* WPb2O5 (Cc): r²SCAN with spin-orbit coupling valence-band-edge spin splitting calculated with r²SCAN 2 meV, spin splitting at the bottom of the conduction band with the r2SCAN meta-GGA 155 meV, Rashba parameter at the conduction band minimum (r2SCAN) 0.62 eV Å, uniaxial spin fraction at the CB edge (r2SCAN) 67 %, r2SCAN overall share of conduction-band-edge spins along a single axis 61 %
* Cd2TlAsTe (P3m1): r²SCAN with spin-orbit coupling valence-band-edge spin splitting calculated with r²SCAN 22 meV, spin splitting at the bottom of the conduction band with the r2SCAN meta-GGA 0.000 meV, Rashba parameter at the conduction band minimum (r2SCAN) 0.35 eV Å, uniaxial spin fraction at the CB edge (r2SCAN) 50 %, r2SCAN overall share of conduction-band-edge spins along a single axis 50 %
* Hf2N2Se (P63/mmc): r²SCAN with spin-orbit coupling valence-band-edge spin splitting calculated with r²SCAN 0.000 meV, αR (VBM, r2SCAN) 0.00 eV Å, spin splitting at the bottom of the conduction band with the r2SCAN meta-GGA 0.000 meV, Rashba parameter at the conduction band minimum (r2SCAN) 0.00 eV Å, r2SCAN VBM valley splitting 0.000 meV
* TlGeI2Br (Pc): r²SCAN with spin-orbit coupling valence-band-edge spin splitting calculated with r²SCAN 2 meV, αR (VBM, r2SCAN) 0.20 eV Å, proportion of spin along one axis at the top of the valence band (r2SCAN meta-GGA) 57 %, overall single-axis fraction of the VBM spin texture (r2SCAN) 57 %, spin splitting at the bottom of the conduction band with the r2SCAN meta-GGA 62 meV
* AuCl (I41/amd): r²SCAN with spin-orbit coupling valence-band-edge spin splitting calculated with r²SCAN 0.000 meV, αR (VBM, r2SCAN) 0.00 eV Å, spin splitting at the bottom of the conduction band with the r2SCAN meta-GGA 0.000 meV, Rashba parameter at the conduction band minimum (r2SCAN) 0.00 eV Å, r2SCAN VBM valley splitting 0.000 meV
* BiZnCaSrAs (Cmc21): r²SCAN with spin-orbit coupling valence-band-edge spin splitting calculated with r²SCAN 218 meV, αR (VBM, r2SCAN) 2.08 eV Å, proportion of spin along one axis at the top of the valence band (r2SCAN meta-GGA) 100 %, overall single-axis fraction of the VBM spin texture (r2SCAN) 100 %, spin splitting at the bottom of the conduction band with the r2SCAN meta-GGA 107 meV
* Ga4SeS3 (R3m): r²SCAN with spin-orbit coupling valence-band-edge spin splitting calculated with r²SCAN 0.000 meV, αR (VBM, r2SCAN) 0.01 eV Å, spin splitting at the bottom of the conduction band with the r2SCAN meta-GGA 0.000 meV, Rashba parameter at the conduction band minimum (r2SCAN) 0.04 eV Å, r2SCAN VBM valley splitting 0.000 meV
* Lu2GeTe4 (Fd-3m): r²SCAN with spin-orbit coupling valence-band-edge spin splitting calculated with r²SCAN 0.000 meV, αR (VBM, r2SCAN) 0.00 eV Å, spin splitting at the bottom of the conduction band with the r2SCAN meta-GGA 0.000 meV, Rashba parameter at the conduction band minimum (r2SCAN) 0.00 eV Å, r2SCAN VBM valley splitting 0.000 meV
* PdK2H2 (Fdd2): r²SCAN with spin-orbit coupling valence-band-edge spin splitting calculated with r²SCAN 0.000 meV, spin splitting at the bottom of the conduction band with the r2SCAN meta-GGA 0.000 meV, r2SCAN VBM valley splitting 0.000 meV
* WSeBr4 (Cc): r²SCAN with spin-orbit coupling valence-band-edge spin splitting calculated with r²SCAN 22 meV, spin splitting at the bottom of the conduction band with the r2SCAN meta-GGA 5 meV, r2SCAN VBM valley splitting 22 meV
* CuSi2P3 (Cc): r²SCAN with spin-orbit coupling valence-band-edge spin splitting calculated with r²SCAN 1 meV, αR (VBM, r2SCAN) 0.04 eV Å, spin splitting at the bottom of the conduction band with the r2SCAN meta-GGA 0.000 meV, Rashba parameter at the conduction band minimum (r2SCAN) 0.03 eV Å, r2SCAN VBM valley splitting 0.000 meV
* Ga9Sb7H2Te2 (Amm2): r²SCAN with spin-orbit coupling valence-band-edge spin splitting calculated with r²SCAN 19 meV, αR (VBM, r2SCAN) 1.00 eV Å, proportion of spin along one axis at the top of the valence band (r2SCAN meta-GGA) 100 %, overall single-axis fraction of the VBM spin texture (r2SCAN) 100 %, spin splitting at the bottom of the conduction band with the r2SCAN meta-GGA 4 meV
* ordered Hg0.5Zn0.5Cl2 (P-42c): r²SCAN with spin-orbit coupling valence-band-edge spin splitting calculated with r²SCAN 0.000 meV, αR (VBM, r2SCAN) 0.01 eV Å, spin splitting at the bottom of the conduction band with the r2SCAN meta-GGA 0.000 meV, Rashba parameter at the conduction band minimum (r2SCAN) 0.00 eV Å, r2SCAN VBM valley splitting 0.000 meV
* BiMg3Sb (P3m1): r²SCAN with spin-orbit coupling valence-band-edge spin splitting calculated with r²SCAN 33 meV, αR (VBM, r2SCAN) 0.81 eV Å, proportion of spin along one axis at the top of the valence band (r2SCAN meta-GGA) 50 %, overall single-axis fraction of the VBM spin texture (r2SCAN) 50 %, spin splitting at the bottom of the conduction band with the r2SCAN meta-GGA 3 meV
* Hg3Rb2Se4 (P-1): r²SCAN with spin-orbit coupling valence-band-edge spin splitting calculated with r²SCAN 0.000 meV, αR (VBM, r2SCAN) 0.00 eV Å, spin splitting at the bottom of the conduction band with the r2SCAN meta-GGA 0.000 meV, Rashba parameter at the conduction band minimum (r2SCAN) 0.00 eV Å, r2SCAN VBM valley splitting 0.000 meV
* TlSiH2Br (P21/m): r²SCAN with spin-orbit coupling valence-band-edge spin splitting calculated with r²SCAN 0.000 meV, αR (VBM, r2SCAN) 0.00 eV Å, spin splitting at the bottom of the conduction band with the r2SCAN meta-GGA 0.000 meV, Rashba parameter at the conduction band minimum (r2SCAN) 0.00 eV Å, r2SCAN VBM valley splitting 0.000 meV
* WCu6SiSe8 (F-43m): r²SCAN with spin-orbit coupling valence-band-edge spin splitting calculated with r²SCAN 5 meV, spin splitting at the bottom of the conduction band with the r2SCAN meta-GGA 75 meV, Rashba parameter at the conduction band minimum (r2SCAN) 0.39 eV Å, uniaxial spin fraction at the CB edge (r2SCAN) 50 %, r2SCAN overall share of conduction-band-edge spins along a single axis 33 %
* Sb2S2BrCl (Pmn21): r²SCAN with spin-orbit coupling valence-band-edge spin splitting calculated with r²SCAN 11 meV, spin splitting at the bottom of the conduction band with the r2SCAN meta-GGA 16 meV, r2SCAN VBM valley splitting 11 meV
* Ga2Hg3Te5Br2 (Amm2): r²SCAN with spin-orbit coupling valence-band-edge spin splitting calculated with r²SCAN 64 meV, αR (VBM, r2SCAN) 1.62 eV Å, proportion of spin along one axis at the top of the valence band (r2SCAN meta-GGA) 97 %, overall single-axis fraction of the VBM spin texture (r2SCAN) 96 %, spin splitting at the bottom of the conduction band with the r2SCAN meta-GGA 38 meV
* CsLi2TlCl4 (P-4m2): r²SCAN with spin-orbit coupling valence-band-edge spin splitting calculated with r²SCAN 16 meV, spin splitting at the bottom of the conduction band with the r2SCAN meta-GGA 2 meV, Rashba parameter at the conduction band minimum (r2SCAN) 0.10 eV Å, uniaxial spin fraction at the CB edge (r2SCAN) 50 %, r2SCAN overall share of conduction-band-edge spins along a single axis 50 %
* MgHfO3 (R3c): r²SCAN with spin-orbit coupling valence-band-edge spin splitting calculated with r²SCAN 4 meV, spin splitting at the bottom of the conduction band with the r2SCAN meta-GGA 41 meV, r2SCAN VBM valley splitting 0.000 meV
* LaBi2Te2I5 (Pm): r²SCAN with spin-orbit coupling valence-band-edge spin splitting calculated with r²SCAN 153 meV, spin splitting at the bottom of the conduction band with the r2SCAN meta-GGA 214 meV, Rashba parameter at the conduction band minimum (r2SCAN) 2.01 eV Å, uniaxial spin fraction at the CB edge (r2SCAN) 52 %, r2SCAN overall share of conduction-band-edge spins along a single axis 51 %
* Cs4PbSe3 (Amm2): r²SCAN with spin-orbit coupling valence-band-edge spin splitting calculated with r²SCAN 2 meV, αR (VBM, r2SCAN) 0.08 eV Å, proportion of spin along one axis at the top of the valence band (r2SCAN meta-GGA) 94 %, spin splitting at the bottom of the conduction band with the r2SCAN meta-GGA 216 meV, Rashba parameter at the conduction band minimum (r2SCAN) 0.73 eV Å
* PtZnTeO6 (P321): r²SCAN with spin-orbit coupling valence-band-edge spin splitting calculated with r²SCAN 1 meV, spin splitting at the bottom of the conduction band with the r2SCAN meta-GGA 0.000 meV, Rashba parameter at the conduction band minimum (r2SCAN) 0.03 eV Å, r2SCAN VBM valley splitting 1 meV